Calculated properties

crystal; symmetry; functional; remark; result
Ti3RuGa2Ge3; Amm2; r²SCAN; -; "maximum local magnetic moment 0.49 μB; Js 0.09 T; spin polarization ratio at the Fermi energy (absolute value) 36 %; energy of the lowest non-ferromagnetic order relative to the ferromagnetic state 5 meV per magnetic atom"
MnIr2O5; P42/mnm; r2SCAN+U; -; "maximum local magnetic moment 4.26 μB; Js 0.40 T; spin polarization ratio at the Fermi energy (absolute value) 51 %; energy of the lowest non-ferromagnetic order relative to the ferromagnetic state -37 meV per magnetic atom"
Y2Ge; Amm2; r²SCAN; -; "maximum local magnetic moment 0.19 μB; Js 0.08 T; spin polarization ratio at the Fermi energy (absolute value) 19 %; energy of the lowest non-ferromagnetic order relative to the ferromagnetic state 22 meV per magnetic atom"
Sr2TaP2; Cm; r²SCAN; the magnetic order is undecided; "maximum local magnetic moment 0.08 μB; Js 0.00 T; spin polarization ratio at the Fermi energy (absolute value) 7 %"
FeScGaAlN4; P-3m1; r²SCAN; -; "maximum local magnetic moment 3.04 μB; Js 0.00 T; spin polarization ratio at the Fermi energy (absolute value) 0.00 %; energy of the lowest non-ferromagnetic order relative to the ferromagnetic state -220 meV per magnetic atom"
La9Co2Bi9; I4/mmm; PBEsol; -; "maximum local magnetic moment 1.19 μB; Js 0.04 T; spin polarization ratio at the Fermi energy (absolute value) 55 %; energy of the lowest non-ferromagnetic order relative to the ferromagnetic state 4 meV per magnetic atom"
Fe4CoB3; Fmm2; r²SCAN; -; "maximum local magnetic moment 2.46 μB; Js 1.75 T; spin polarization ratio at the Fermi energy (absolute value) 29 %; energy of the lowest non-ferromagnetic order relative to the ferromagnetic state 63 meV per magnetic atom"
ZnNiSb2O5; P1; r2SCAN+U+rVV10; -; "maximum local magnetic moment 1.70 μB; Js 0.00 T; energy of the lowest non-ferromagnetic order relative to the ferromagnetic state -5 meV per magnetic atom"
Sr3VSb3; Cmce; r²SCAN; the magnetic order is undecided; "maximum local magnetic moment 2.07 μB; Js 0.05 T; energy of the lowest non-ferromagnetic order relative to the ferromagnetic state -1 meV per magnetic atom"
filled skutterudite SrFe4Sb12; -; r²SCAN; -; "maximum local magnetic moment 1.46 μB; Js 0.00 T; spin polarization ratio at the Fermi energy (absolute value) 0.00 %; energy of the lowest non-ferromagnetic order relative to the ferromagnetic state -45 meV per magnetic atom"
YBiIrO5; Pnma; r2SCAN+rVV10; the magnetic order is undecided; "maximum local magnetic moment 0.06 μB; Js 0.01 T; spin polarization ratio at the Fermi energy (absolute value) 14 %; energy of the lowest non-ferromagnetic order relative to the ferromagnetic state 2 meV per magnetic atom"
Li4Ni3Mn3Nb2O16; P1; r2SCAN+U; the magnetic order is undecided; "maximum local magnetic moment 2.65 μB; Js 0.12 T; energy of the lowest non-ferromagnetic order relative to the ferromagnetic state -19 meV per magnetic atom"
Nb2V4O9; Cc; r²SCAN; the magnetic order is undecided; "maximum local magnetic moment 1.82 μB; Js 0.00 T; energy of the lowest non-ferromagnetic order relative to the ferromagnetic state -234 meV per magnetic atom"
NiCoSnS4; Imma; r2SCAN+rVV10; -; "maximum local magnetic moment 2.21 μB; Js 0.09 T; spin polarization ratio at the Fermi energy (absolute value) 100 %; energy of the lowest non-ferromagnetic order relative to the ferromagnetic state -138 meV per magnetic atom"
CoRhBi2; Pmm2; vdW-DF-cx; -; "maximum local magnetic moment 1.18 μB; Js 0.00 T; spin polarization ratio at the Fermi energy (absolute value) 0.00 %; energy of the lowest non-ferromagnetic order relative to the ferromagnetic state -18 meV per magnetic atom"
NiFeHfO5; Pc; r2SCAN+U; -; "maximum local magnetic moment 3.87 μB; Js 0.14 T; energy of the lowest non-ferromagnetic order relative to the ferromagnetic state -70 meV per magnetic atom"